Calculated properties

| Compound | Space group | Method | Density of states within about 0.4 eV of the Fermi level [states/eV per atom] | Spin polarisation near the Fermi level [%] | Largest spin moment on one atom [μB] |
|---|---|---|---|---|---|
| NbV₃O₈ | C2/m | r²SCAN | 0.392 | 99.75 | 1.097 |